| compound | space group | system | method | remark | result | experiment |
|---|---|---|---|---|---|---|
| AlCsNi12O18Ti2 | C2/m | - | r²SCAN+U | - | net magnetization 0.00 Bohr magnetons per atom | - |
| Al2FeRe2Ti(010) surface | C2/m | - | r2SCAN | - | surface energy γ 2.23 J/m2 | - |
| As2Ca4Cs2Si(0001) surface | P-3m1 | - | r2SCAN | - | surface energy γ 0.04 J/m2 | - |
| Ni3Cu2 | C2/m | (100) surface | RPBE | - | RPBE molecular adsorption energy of H2O -0.15 eV | - |
| Na2PdSe4Sn | I4/mcm | - | r2SCAN | - | E_form -0.77 eV per atom | - |
| bismuth orthoborate (BiBO3) | P213 | (100) face | r2SCAN | - | surface energy γ 0.36 J/m2 | - |
| Br4S4Sb3Y | Pm | - | r2SCAN | - | atomic volume 28.0 Å^3/atom | - |
| Ti2Fe4GeSi | P4/mmm | - | PBEsol | - | E_form -0.67 eV per atom | - |
| FeGe2Pr | P-1 | - | r2SCAN | - | volumetric mass density 7.21 g/cc; energy above the convex hull of competing phases 52 meV per atom; total density of states (TDOS) at E_F 0.40 per eV per atom | - |
| Cu7Zr16N16Se12 | Pm | - | r2SCAN | - | bulk modulus B 142 GPa | - |
| LiMnS2 | C2/m | (201) surface | r2SCAN | - | surface energy γ 0.47 J/m2 | - |
| BiCo3Sn2TaTiV | Cm | - | HSE06 | - | calculated minimum vertical gap between the valence and conduction bands 1.49 eV | - |
| Cs2LaPd5As2 | Cmcm | - | r2SCAN | - | fractional area of the dominant set of symmetry-equivalent faces on the Wulff polyhedron 89 % | - |
| GeNiP4Si2 | I-42m | - | r2SCAN | - | volumetric mass density 3.63 g/cc; energy above the convex hull of competing phases 15 meV per atom; cohesive energy 4.17 eV per atom | - |
| Zr3GaC2Bi | P3m1 | - | r2SCAN | - | atomic volume 17.8 Å^3/atom | - |
| Mg13Ni4O18Tc | P4/nmm | - | r²SCAN+U | the magnetic order is undecided | largest atom-resolved magnetic moment 1.68 Bohr magnetons; volume magnetization μ_0M 0.00 T; ferromagnetic stabilization energy relative to the lowest competing magnetic order -35 meV per magnetic atom | - |
| strontium selenate (SrSeO4) | Ia-3d | - | PBEsol | - | modulus of rigidity (G) 20 GPa; modulus of elasticity in tension 53 GPa | - |
| AgAsLi2Sr2Te2 | P63/mmc | - | r²SCAN+rVV10 | - | modulus of rigidity (G) 26 GPa; modulus of elasticity in tension 65 GPa | - |
| AlGe2Te3Zr3 | Pmmn | - | r²SCAN+rVV10 | - | bulk modulus B 95 GPa | - |
| GaKMo3O8 | P63mc | - | r2SCAN | - | net magnetization 0.00 Bohr magnetons per atom | - |
| orthorhombic dicalcium stannide | - | - | r²SCANh | - | calculated E_gap 0.62 eV | band gap 0.9 eV (298 K, from conductivity slope or optical absorption edge, not stated which) |
| AsGaO10Y4 | Cc | - | HSE06 | - | calculated minimum vertical gap between the valence and conduction bands 5.41 eV; calculated SOC-corrected band gap 5.38 eV | - |
| FeZr6Br12 | R-3 | (12-32) surface | r²SCAN+rVV10 | - | surface energy γ 0.24 J/m2 | - |
| OsSTe | P213 | - | r²SCAN+rVV10 | - | E_form -0.26 eV per atom | - |